Computed values

| Formula | Symmetry | Case | Method | Lowest optical phonon at the zone centre (negative if imaginary) [cm⁻¹] |
|---|---|---|---|---|
| orthorhombic BaSrCu3O5 | Amm2 | (001) biaxial strain, ε_∥ = -3%, ε_⊥ = 0 | r²SCAN | 57.61 |
| CsCu3S2 | C2/m | on the lattice of TlCu3S2 | PBEsol | 33.28 |